Calculated properties

## CsLiZrS3 (Cmcm)
HSEsol results
remark: without LO-TO splitting
highest optical phonon frequency at Γ: 513 cm-1

## TiWC2 (R-3m), (10-14) surface
r²SCAN results
work function Φ: 4.1 eV

## Pb2LuTaO6 (lead lutetium tantalate) (R3)
r²SCAN results
atomic volume: 14 Å^3/atom

## In2Sn2Sb3 (R-3m)
rev-vdW-DF2 results
total magnetic moment per atom: 0.0 μB/atom

## Sr2Fe2O5 (Pbam)
r²SCAN results
largest atomic magnetic moment: 3.55 μB
magnetization: 0.00 T
energy by which FM order is favored over the best competing order: -400 meV per magnetic atom
experiment: Sr2Fe2O5 (Pnma): ordered moment = 4.5 μB (for Fe, 77 K)

## Ge2SiAs (R-3m)
r2SCAN+D4 results
atomic volume: 22 Å^3/atom

## MoC (molybdenum monocarbide) (I41md)
r²SCAN results
ΔHf: -0.1 eV/atom
experiment: MoC (phase not stated): formation enthalpy = -28.5 kJ/mol, or -0.148 eV/atom (298.15 K)

## LiCu2O3 (Cc)
r²SCAN results
largest atomic magnetic moment: 0.49 μB
magnetization: 0.00 T
energy by which FM order is favored over the best competing order: -62 meV per magnetic atom

## Ta2ZnC (P63/mmc)
PBEsol results
elastic shear modulus: 108 GPa
Young's modulus of elasticity: 275 GPa

## LiTiIrSn (F-43m)
r2SCAN+rVV10 results
calculated bandgap energy: 1.2 eV

## Cu2Sc2Ge4O13 (P21/m)
r2SCAN+U results
bulk modulus B: 88 GPa

## (1 0 5)-oriented Pd5Zn2 surface (I4/mmm)
LDA results
work function Φ: 5.2 eV

## MgHg3Te4 (I-42m)
r2SCAN+rVV10 results
total magnetic moment per atom: 0.0 μB/atom

## GdAuTi2O6 (Pmc21)
r²SCAN results
ΔHf: -2.8 eV/atom

## CaGa2O4 (calcium gallate) (Fd-3m)
r²SCAN results
bulk modulus B: 166 GPa

## Li2AuTaTe4 (P-42m), temperature: 300
HSE06 results
c-axis lattice thermal conductivity at room temperature from the Boltzmann transport equation with HSE06: 4.03 W/mK